Calculated properties

When Li_Zr in ordered Hf0.5Zr0.5O2 (space group P21) (an ordered alloy) is calculated with DFT-r2SCAN, the unpaired electrons (charge +2) is 1, the unpaired electrons (charge +1) is 0.0, the unpaired electrons (charge -1) is 0.0, the unpaired electrons (charge -3) is 0.0 and the local moment on the Li atom (charge +2, in its PAW sphere) is 0.00 μB.
We ran DFT-r2SCAN on Bi_Ga in ordered Ga0.25Al0.75P (space group P-43m) (an ordered alloy) and found that its unpaired electrons (charge +2) is 0.0, its unpaired electrons (charge +1) is 1, its unpaired electrons (charge 0) is 0.0 and its local moment on the Bi atom (charge +1, in its PAW sphere) is 0.00 μB.
When Ni_i in alpha-bismuth(III) selenide is calculated with r2SCAN+rVV10 (remark: a lower state may be missing), the unpaired electrons (charge +2) is 2, the unpaired electrons (charge +1) is 1, the unpaired electrons (charge 0) is 0.0, the local moment on the Ni atom (charge +2, in its PAW sphere) is 1.31 μB and the local moment on the Ni atom (charge +1, in its PAW sphere) is 0.79 μB.
We ran DFT-r2SCAN on Ag_i in calcium fluoride (CaF2) (space group Fm-3m) (remark: the spin is unsure; a lower state may be missing; the guest may have taken a host atom's site) and found that its unpaired electrons (charge -1) is 0.0.
We ran r2SCAN+rVV10 on Sn on S's site in Ge4Se3S (space group P-1) (an ordered alloy) and found that its unpaired electrons (charge +4) is 0.0, its unpaired electrons (charge +2) is 0.0 and its unpaired electrons (charge 0) is 0.0.
When Pt_i in zinc blende gallium(III) phosphide (space group F-43m) is calculated with DFT-r2SCAN (remark: the spin is unsure; a lower state may be missing), the unpaired electrons (charge +2) is 0.0, the unpaired electrons (charge +1) is 1, the unpaired electrons (charge 0) is 0.0 and the local moment on the Pt atom (charge +1, in its PAW sphere) is 0.18 μB.
When Li on Al's site in In3AlAs4 (space group P-43m) (an ordered alloy) is calculated with r2SCAN+rVV10, the unpaired electrons (charge -1) is 1 and the unpaired electrons (charge -2) is 0.0.
When Bi on Zn's site in MgZn3Se4 (space group P-43m) (an ordered alloy) is calculated with DFT-r2SCAN, the unpaired electrons (charge +1) is 0.0 and the unpaired electrons (charge 0) is 1.
When Ti_Zn in zinc orthostannate (Zn2SnO4) (space group P4122) (on the 4a site with 6 O neighbours at a mean 2.13 Å) is calculated with DFT-r2SCAN (remark: the spin is unsure), the unpaired electrons (charge +2) is 0.0 and the unpaired electrons (charge +1) is 1.
We ran DFT-r2SCAN on Se_O in B-niobium(V) oxide (on the 8f site with 2 Nb neighbours at a mean 1.94 Å) and found that its unpaired electrons (charge +6) is 0.0, its unpaired electrons (charge +5) is 1, its unpaired electrons (charge +4) is 0.0, its unpaired electrons (charge +2) is 0.0, its unpaired electrons (charge 0) is 0.0 and its local moment on the Se atom (charge +5, in its PAW sphere) is 0.35 μB.
When interstitial C in galena (PbS) (space group Fm-3m) is calculated with r2SCAN+rVV10 (remark: the spin is unsure; a lower state may be missing), the unpaired electrons (charge +4) is 0.0, the unpaired electrons (charge +1) is 1, the unpaired electrons (charge -1) is 1, the local moment on the C atom (charge +1, in its PAW sphere) is 0.25 μB and the local moment on the C atom (charge -1, in its PAW sphere) is 0.20 μB.
When Au on Sr's site in cubic SrTiO3 (space group Pm-3m) is calculated with DFT-r2SCAN (remark: the spin is unsure), the unpaired electrons (charge +3) is 0.0, the unpaired electrons (charge +2) is 1, the unpaired electrons (charge +1) is 0.0, the unpaired electrons (charge -1) is 0.0 and the local moment on the Au atom (charge +2, in its PAW sphere) is 0.30 μB.
When Au_Sb in orthorhombic antimony triselenide (space group Pnma) (on the 4c site with 6 Se neighbours at a mean 2.95 Å) is calculated with r2SCAN+rVV10 (remark: the spin is unsure), the unpaired electrons (charge +4) is 0.0, the unpaired electrons (charge 0) is 0.0, the unpaired electrons (charge -1) is 1, the unpaired electrons (charge -2) is 0.0 and the local moment on the Au atom (charge -1, in its PAW sphere) is 0.20 μB.
When Pd_Ta in anosovite-type tantalum(V) nitride (on the 4c site with 6 N neighbours at a mean 2.08 Å) is calculated with DFT-r2SCAN (remark: the spin is unsure), the unpaired electrons (charge +3) is 0.0.
We ran DFT-r2SCAN on Sn_Zn in sphalerite (zinc sulphide) and found that its unpaired electrons (charge +2) is 0.0, its unpaired electrons (charge +1) is 1, its unpaired electrons (charge 0) is 0.0 and its local moment on the Sn atom (charge +1, in its PAW sphere) is 0.20 μB.
We ran DFT-r2SCAN on In_Ta in Aurivillius-phase SBT (space group Cmc21) and found that its unpaired electrons (charge -1) is 1 and its unpaired electrons (charge -2) is 0.0.